DFT results

Formula  Space group  Case  Theory  Remark  Result
monoclinic Cr₂TiNbHf₂N₆  C2  -  PBEsol  -  magnetic moment 0.33 Bohr magnetons per atom
tetragonal IrCuGa₄  I422  -  PET-OMat-S (machine-learned potential)  without LO-TO splitting  highest optical phonon frequency at Γ 252 cm^-1
tetragonal MnGa₂S₄  I4̄  -3% biaxial strain in the (001) plane  HSE06  -  magnetic moment 0.71 Bohr magnetons per atom
orthorhombic Mo₂Al₃  Fdd2  -  PBEsol  -  B0 167 GPa